At the DFT-r2SCAN level, Ag9AlS6 (P1) shows a shear modulus μ of 12 GPa and an elastic modulus (E) of 34 GPa.
According to DFT-r2SCAN, RbGd2CuSe4 (Cmcm) has a shear modulus μ of 27 GPa and an elastic modulus (E) of 68 GPa.
At the DFT-r2SCAN level, PrMo2Si2C (P4/mmm) shows a shear modulus μ of 103 GPa and an elastic modulus (E) of 260 GPa.
At the DFT-r2SCAN level, ordered Hf0.2Zr0.8N (I4/m) shows a shear modulus μ of 158 GPa and an elastic modulus (E) of 396 GPa.
According to r²SCAN+rVV10, CsSb2S4 (P-1) has a shear modulus μ of 13 GPa and an elastic modulus (E) of 32 GPa.
At the DFT-r2SCAN level, Co7NiSi16 (Fm-3m) shows a shear modulus μ of 82 GPa and an elastic modulus (E) of 217 GPa.
At the r²SCAN+rVV10 level, Bi2SbSe4 (C2/m) shows a shear modulus μ of 10 GPa and an elastic modulus (E) of 27 GPa.
According to DFT-r2SCAN, Sr3Nb2O7 (P4_2/mnm) has a shear modulus μ of 67 GPa and an elastic modulus (E) of 177 GPa.
According to DFT-r2SCAN, scandium monosilicide (Pnma) has a shear modulus μ of 80 GPa and an elastic modulus (E) of 192 GPa.
At the DFT-r2SCAN level, skutterudite LaFe4As12 shows a shear modulus μ of 97 GPa and an elastic modulus (E) of 229 GPa.
At the DFT-r2SCAN level, Mg2Ga (P-62c) shows a shear modulus μ of 24 GPa and an elastic modulus (E) of 62 GPa.
According to r²SCAN+rVV10, KLiS (P4/nmm) has a shear modulus μ of 19 GPa and an elastic modulus (E) of 49 GPa.
According to r²SCAN+U, CsV3O6(SeO3)2 (P6_3) has a shear modulus μ of 24 GPa and an elastic modulus (E) of 59 GPa.
According to DFT-r2SCAN, Ir3Si (I4/mcm) has a shear modulus μ of 121 GPa and an elastic modulus (E) of 324 GPa.
According to DFT-r2SCAN, MnSnO4 (I4_1md) has a shear modulus μ of 102 GPa and an elastic modulus (E) of 264 GPa.
At the DFT-r2SCAN level, MnNi4Zn3 (R-3m) shows a shear modulus μ of 67 GPa and an elastic modulus (E) of 178 GPa.
According to DFT-r2SCAN, LuMgAg (P-62m) has a shear modulus μ of 20 GPa and an elastic modulus (E) of 54 GPa.
At the r²SCAN+U level, manganese selenite (Pnma) shows a shear modulus μ of 43 GPa and an elastic modulus (E) of 111 GPa.
At the DFT-r2SCAN level, pyrite-type nickel diselenide shows a shear modulus μ of 55 GPa and an elastic modulus (E) of 133 GPa.
According to DFT-r2SCAN, K2CuNbSe4 (Fddd) has a shear modulus μ of 9 GPa and an elastic modulus (E) of 24 GPa.
At the r²SCAN+rVV10 level, Zn3BeS4 (I-42m) shows a shear modulus μ of 42 GPa and an elastic modulus (E) of 108 GPa.
According to DFT-r2SCAN, HoCoGe3 (Cmmm) has a shear modulus μ of 61 GPa and an elastic modulus (E) of 155 GPa.
According to r²SCAN+rVV10, KNa2Sb (Fm-3m) has a shear modulus μ of 16 GPa and an elastic modulus (E) of 39 GPa.
At the r²SCAN+rVV10 level, ordered Ga0.75Al0.25Se (P6_3mc) shows a shear modulus μ of 19 GPa and an elastic modulus (E) of 48 GPa.